Computed values

With hybrid DFT (HSE06), we obtain for the C_Si–Hᵢ center in β-Si₃N₄ (charge 0, spin 1/2, about Cs symmetry, nucleus: Si with 4 N at 1.72 to 1.77 Å, 2.72 Å from the atom with the most spin, mean of 2 alike) (remark: this charge is never the stable one; the isotropic part lacks core polarization) an isotropic ²⁹Si hyperfine coupling a of -27.2 MHz and an axial ²⁹Si hyperfine coupling b (A∥ = a + 2b) of -1.85 MHz.

Calculations on gaseous CH (name: methylidyne) with binary-encounter-Bethe (BEB) theory on Hartree-Fock orbitals with an ωB97M-V threshold (remark: not checked against measurements) yield an electron energy at the peak of the ionization cross section of 70 eV.

Calculations on an O atom (bonded to 3 Ga at 1.88 to 1.90 Å) in glassy Ga₂O₃ (pristine, quenched model 3) with r2SCAN with semicore states (remark: such values missed their lab check; a learned potential made the glass) yield a quadrupole coupling C_Q of ¹⁷O of 6.37 MHz.

Calculations on GaEt3 adsorbed on bare TiN(111), ending in Ti (coverage 1.08 per nm², intact) with r2SCAN+rVV10 (remark: the slab's magnetism is unchecked; the slab's magnetism is probably much exaggerated; at best metastable, as a reacted form is lower in r2SCAN+rVV10) yield a shortest bond from adsorbate Ga to surface Ti of 2.69 Å, a shortest bond from adsorbate C to surface Ti of 2.63 Å, a shortest bond from adsorbate H to surface Ti of 2.08 Å, a largest change in Ga-C bond length on adsorption of 0.058 Å and a largest change in C-H bond length on adsorption of 0.038 Å.

With DFT (r2SCAN), we obtain for the Ti_Sc substitution at the CSL Σ3 (112)[11̄0] symmetric tilt boundary in Al₃Sc with the L1_2 structure (solute replacing Sc at 0.9 Å from the GB plane, coverage of 1 atom per 1.64 nm²) (remark: not checked against measurements) a segregation energy from a substitutional site in bulk Al3Sc (negative if bound) of 0.03 eV.

With LAK + Boltzmann transport with a constant mean free path, we obtain for AuCu3-type ScGa₃ (after r2SCAN structural relaxation) (remark: not checked against measurements) a transverse orbital magnetoresistance Δρ/ρ (averaged over three axes, with field times mean free path at 100 T nm) of 1.2 %, a transverse orbital magnetoresistance Δρ/ρ (averaged over three axes, with field times mean free path at 1000 T nm) of 31 %, a longitudinal orbital magnetoresistance Δρ/ρ (averaged over three axes, with field times mean free path at 100 T nm) of 0.84 % and a longitudinal orbital magnetoresistance Δρ/ρ (averaged over three axes, with field times mean free path at 1000 T nm) of 15 %.

Calculations on a Mo atom (in C8H25MoN4; bonded to 4 N, and to Ru of the surface) of reacted Mo(NMe2)4 (turned into C8H25MoN4 (with H from the slab, on Ru)) on Ru(0001)-(1×1)-H with H in all fcc hollows (adsorption density 0.99 nm⁻²) with RPBE ΔSCF on r2SCAN+rVV10 geometries (remark: not checked against measurements; other products may be lower; less sure for a transition metal in a compound) yield a core-level Mo 3d5/2 binding-energy shift (relative to Mo bonded to 4 N in gaseous Mo(NMe2)4, after adding the adsorbate-free surface's work function) of 0.72 eV.

With DFT (r2SCAN), we obtain for an O atom (bonded to 2 In and 1 Ga; 3.50 Å from the defect) at an O vacancy holding one H (charge -1; as H on metal; the missing O was bonded to 3 In and 1 Ga; nearest metals Ga at 1.3 Å, In at 1.7 Å, In at 2.6 Å, In at 2.6 Å and In at 3.7 Å) in amorphous ternary oxide containing indium and gallium in a mole ratio of 3 to 1 (remark: not checked against measurements; a learned potential made the glass; metals trap two of the electrons, and in HSE06 such forms are almost never as stable as charge +1; without the cell's charged background, about 0.2 eV higher per unit of positive charge; with the core hole its sign may differ) an initial-state O 1s binding-energy shift (relative to its element's mean in the defect-free film) of -0.94 eV and an initial-state O 1s binding-energy shift (relative to the same atom without the defect) of -0.26 eV.

With r2SCAN on r2SCAN+rVV10 geometries, we obtain for a Hf atom (in Cl3Hf; bonded to 3 Cl, and to 2 F and O of the surface) of reacted HfCl4 (split into Cl3Hf (on F, O and Zn) and Cl (on Zn)) on fluorinated wurtzite ZnO(10-10), with 11.9 F per nm² (adsorption density 0.75 nm⁻²) (remark: the surface is metastable, as it has a lower form; other products may be lower; less sure, as electrons probably drifted into a level that the hole pulls down) a Bader charge of Hf (with the core hole, counting its charge) of 2.65 e and an adsorbate's gain of Bader electrons with the core hole (which overstates the charge transfer) of 0.45.

With r2SCAN+rVV10, we obtain for WCl₅ on an initially clean (110) surface of RuAl (not dissociated, surface concentration 1.00E14 cm-2) (remark: at best metastable, as a reacted form is lower in r2SCAN+rVV10) a deformation energy of the surface of 0.81 eV, a deformation energy of the adsorbate of 2.35 eV, an interaction energy of the deformed adsorbate and surface of -7.68 eV, a nonlocal dispersion term of the adsorption energy of -0.76 eV, a zero-point energy change on adsorption of 0.03 eV and a highest harmonic wavenumber of the adsorbate of 333 cm-1.

With CCSD(T)//ωB97X-D3(BJ), we obtain for the appearance of Cl⁺ from gaseous LaCl₂Br under electron impact (co-products: LaClBr + 2 e⁻) (remark: not checked against measurements) a thermochemical threshold energy at 0 K of 18.19 eV.

Calculations on the reaction Si-O + H2O → Si-OH + H-O of one molecule with one Si-O bond in amorphous Al2SiO5 (at one 1.66 Å bond picked as typical, with the attacked Si bonded to 4 O, and the leaving O to 1 Si and 2 Al at angles of 106° and 116° to the bond) with r2SCAN on r2SCAN+rVV10 geometries (remark: the same calculation in r2SCAN+rVV10 missed its lab check on reaction energies; a learned potential made the glass; other bonds change too; the search is unsure in glasses with a metal; the attacked bond doesn't fully break) yield a reaction energy (from the free gas and the empty glass, negative if favourable) of 1.13 eV.

Calculations on the reaction SiH2Cl* → SiH2* + Cl* (decomposition of an adsorbed fragment; the group's Cl moves to a surface Si atom that is three or more bonds from its site, and its Si atom bonds to a surface Si atom that is two bonds from its site) at the two atoms of one dimer (Si-SiH2Cl and Si-Cl) on otherwise clean Si(001)-2×1 with one P atom at the nearest like top-layer site not bonded to the site (2.36 nm² surface cell) with HSE06-D3(BJ)//r2SCAN+rVV10 (remark: not checked against measurements; a state with two lone dangling bonds may have a lower, spin-polarized form; its electronic state is in doubt) yield a reaction energy of -0.61 eV.

With rev-vdW-DF2, we obtain for the reaction CH3N* → CH2N* + H* on Co/Si-terminated CoSi(100) (remark: not checked against measurements) a reaction energy (each species adsorbed separately) of 0.39 eV.

Calculations on orthorhombic Ni₂Si ((110)-oriented single crystal, current direction [11̄0], completely diffuse boundary scattering at the surfaces) with r2SCAN + a Boltzmann size-effect model (remark: not checked against measurements; its bulk resistivity comes from a calculation that missed its lab check) yield a square-wire resistivity at 295 K (5 nm wide) of 39.0 μΩ cm, a square-wire resistivity at 295 K (10 nm wide) of 27.7 μΩ cm and a square-wire resistivity at 295 K (20 nm wide) of 22.1 μΩ cm.

With transition-state theory on optB88-vdW//r2SCAN+rVV10, we obtain for the reaction Ru(chd)(CO)2* + H2 → RuH(CO)2(chd·H)* on amorphous SiO2 with 4.1 OH per nm², carrying the product of Ru(chd)(CO)3 → Ru(chd)(CO)2* + CO (in-plane cell area 1.45 nm², pressure of the gas 10 Pa) (remark: not checked against measurements; one patch of a glass that a learned potential made; the precursor's own reaction is doubtful; the slab has a lower form; with estimated vibrations) a log10 of the rate constant of the reaction from the adsorbed state in s⁻¹ (250 °C) of -3.8.

Calculations on the etch step (*Si)SiBr3 + HF(g) + H2O(g) → *SiH + H2O(g) + SiBr3F(g) (HF breaking the last Si-Si back bond, with H2O as the proton's relay) on Si(111) with one H on each top Si atom (1.15 nm² surface cell) with RPBE//r2SCAN+rVV10 (remark: r2SCAN+rVV10 missed its lab check on barriers; a higher saddle may lie on the way; the saddle covers only a later part of the step; the saddle covers only part of the step) yield a reverse barrier (from the adsorbed products) of 3.02 eV.

With B3LYP-D4/C-PCM, we obtain for the aqueous cleavage of the Si-O bond of Si(OH)3-OSiH3 (a cluster model of SiO2) by HF with H3PO4 (3 further explicit waters, etchant at 1 mol/L, its parts already together, associative path) (remark: this method missed its lab check) a Gibbs energy rise at 25 °C (between the two points that set ωB97M-V's barrier) of 51.5 kJ/mol.

Calculations on the appearance of Cl⁺ from gaseous AlOCl under electron impact (co-products: AlO + 2 e⁻) with r2SCAN-D4//ωB97X-D3(BJ) (remark: not checked against measurements) yield a thermochemical threshold energy at 0 K of 17.35 eV.

With r2SCAN+rVV10, we obtain for the reaction Si-Si + H2O → Si-OH + H-Si of one molecule with one Si-Si bond in amorphous hydrogenated silicon-rich nitride (SiN:H) with 13 atomic percent hydrogen (simulation cell Si₅₂N₅₆H₁₆) (at one 2.34 Å bond picked as typical, with the attacked Si bonded to 3 N and 1 Si, and the leaving Si to 2 N and 2 Si at angles of 98°, 118° and 121° to the bond, at the transition state) (remark: the glass is a bond-switching model; leaves out any barrier to the bond's final parting) an imaginary wavenumber with the rest of the glass held still of 1041 cm-1, a distance from the attacked Si to the leaving Si of 2.35 Å, a distance from the attacked Si to the molecule's O of 1.90 Å, a distance from the molecule's O to the transferred H of 1.26 Å and a distance from the leaving Si to the transferred H of 1.89 Å.

Calculations on an isolated Cu adatom on Mo(110) whose top layer contains Ga at a fraction of 1/4 with transition-state theory on PBEsol with r2SCAN+rVV10's prefactor (remark: not checked against measurements; the added element's arrangement is assumed) yield a rate per path of hopping in the easiest direction (25 °C) of 19000 s⁻¹, a rate per path of hopping in the easiest direction (100 °C) of 700000 s⁻¹, a rate per path of hopping in the easiest direction (250 °C) of 4.3e+07 s⁻¹ and a rate per path of hopping in the easiest direction (400 °C) of 4.3e+08 s⁻¹.

With r2SCAN ΔSCF on r2SCAN+rVV10 geometries, we obtain for a surface Hf atom (bonded to 6 O; 0.9 Å below the adsorbate-free surface's top heavy atom) beside reacted H2S (split into SH (on Hf) and H (on O)) on bare, unpassivated (001) surface of the monoclinic polymorph of HfO₂ (adsorption density 0.95 nm⁻²) (remark: its lab check passed, but had no case like this; the surface is metastable, as it has a lower form; its calibration, in a metal, may not carry over; other products may be lower; less sure for a transition metal in a compound) a core-level Hf 4f7/2 binding energy (from the vacuum level of the adsorbate-free surface, calibrated to one measured line) of 22.16 eV.

Calculations on the gas-phase fragmentation of SnCl₃(NCO)⁺ to Cl⁺ and neutral SnCl₂(NCO) with ωB97M-V//ωB97X-D3(BJ) (remark: not checked against measurements) yield a dissociation energy at 0 K of 5.77 eV.

Calculations on reacted CF2 (split into CF (on Al and N) and F (on Al)) on bare AlN(101̄0) surface (adsorption density 1.08 nm⁻²) with r2SCAN on r2SCAN+rVV10 geometries (remark: other products may be lower) yield a shift of the vacuum level by the adsorbate (relative to the adsorbate-free surface) of 0.79 eV.

With HSE06 on r2SCAN geometries, we obtain for an O atom (neighbours Ga at 1.88 Å (which has 3 O), Zn at 2.03 Å (4 O), Zn at 2.04 Å (4 O), Zn at 2.10 Å (4 O); 3.47 Å from the defect) at an O vacancy holding one H (charge 0; as H on metal; the missing O was bonded to 1 Ga and 3 Zn; nearest metals Ga at 1.7 Å, Zn at 2.0 Å, Zn at 2.0 Å, Zn at 2.2 Å and Zn at 3.1 Å) in amorphous ternary oxide containing gallium and zinc in a mole ratio of 1 to 5 (remark: a learned potential made the glass; this form is never the stable one in HSE06) a net s spin on the atom (in its PAW sphere) of 0.006 electrons and a net p spin on the atom (in its PAW sphere) of 0.058 electrons.

With transition-state theory on rev-vdW-DF2//r2SCAN+rVV10 (no better than guessing on published processes), we obtain for the initial uptake of MoCl5 after the inhibitor dichlorodimethylsilane (100 Pa; a layer with a one-molecule gap in each cell wherever it stays) on bare W(110) versus amorphous SiO2 with 4.1 OH per nm² (precursor at 10 Pa) (remark: this method missed its lab check on sticking probabilities; first steps on ideal surfaces, not a film's selectivity; one patch of a glass that a learned potential made; the slab has a lower form; this approach missed its lab check on selectivity; uptake on SiO2 may be too low; uptake on W(110) may be too high) a log10 of the uptake rate on W(110) over that on SiO2 (250 °C) of 2.0, a log10 of the uptake rate on W(110) over that on SiO2 (400 °C) of 2.5 and a log10 of the uptake rate on W(110) over that on SiO2 (550 °C) of 2.8.

Calculations on an O atom (bonded to 2 Ga and 2 Zn; 2.81 Å from the defect) at an O vacancy holding one H (charge -1; as H on metal; the missing O was bonded to 2 Ga and 1 Zn; nearest metals Ga at 1.9 Å, Zn at 2.1 Å, Ga at 2.7 Å, Ga at 3.1 Å and Zn at 3.4 Å) in glassy InGaZnO₄ with DFT (r2SCAN) (remark: not checked against measurements; a learned potential made the glass; it may ionize in a larger cell; metals trap two of the electrons, and in HSE06 such forms are almost never as stable as charge +1; without the cell's charged background, about 0.2 eV higher per unit of positive charge; with the core hole its sign may differ) yield an initial-state O 1s binding-energy shift (relative to its element's mean in the defect-free film) of 0.57 eV and an initial-state O 1s binding-energy shift (relative to the same atom without the defect) of -0.02 eV.

With PBE0-D3(BJ)//ωB97X-D3(BJ), we obtain for electron-impact dissociative attachment of InH(OH)₂ gas forming In(OH)₂ and H⁻ (remark: not checked against measurements) a thermochemical threshold energy at 0 K of 2.16 eV.

With PBEsol on HSE06 geometries, we obtain for Oᵢ in ordered Hf₀.₅Zr₀.₅O₂ [Pc] (polar orthorhombic phase, Hf and Zr in alternate (001) planes, charge -1, spin 1/2, about C1 symmetry, nucleus: Hf with 8 O at 2.05 to 2.33 Å, 4.32 Å from the atom with the most spin) (remark: this charge is never the stable one; the isotropic part lacks core polarization) an isotropic ¹⁷⁷Hf hyperfine coupling a of 8.15 MHz and an axial ¹⁷⁷Hf hyperfine coupling b (A∥ = a + 2b) of 3.99 MHz.

Calculations on Al interstitial in a-Si₂N₂O (charge state 0, ground-state site in each structural model, averaged over models) with PBEsol on r2SCAN geometries (remark: not checked against measurements; a learned potential made the glass; charge or spin leaves the guest in some cells; the guest binds to a flaw of the glass in some cells; the glass settled further in some cells; this method may prefer other sites) yield a solution energy (against bulk Al) of 0.27 eV and a solution energy (against a free Al atom) of -3.54 eV.

Calculations on an In atom (with a share of the trapped electrons; neighbours O at 2.06, 2.18, 2.21 and 2.35 Å; nearest metal In at 2.77 Å; 3.78 Å from the defect) at interstitial H (charge -1; as a hydroxyl; nearest metals Ga at 2.3 Å, Ga at 2.5 Å, In at 2.7 Å, Ga at 2.9 Å and In at 3.1 Å) in amorphous ternary oxide containing indium and gallium in a mole ratio of 1 to 2 with r2SCAN ΔSCF (remark: not checked against measurements; a learned potential made the glass; metals trap two of the electrons, and in HSE06 such forms are almost never as stable as charge +1; without the cell's charged background, about 0.2 eV higher per unit of positive charge) yield a core-level In 3d binding-energy shift (relative to its element's mean in the defect-free film) of -0.33 eV.

Calculations on Ni2NbAl [Fm-3m] with hybrid DFT (HSE06) (remark: not checked against measurements; the lattice has imaginary phonons at 295 K in one or more functionals) yield a ballistic conductance per area (across the (001) plane) of 0.515 ×10¹⁵ S/m², a ballistic conductance per area (across the (110) plane) of 0.546 ×10¹⁵ S/m², a ballistic conductance per area (across the (111) plane) of 0.569 ×10¹⁵ S/m² and a ballistic conductance per area (mean over all planes) of 0.547 ×10¹⁵ S/m².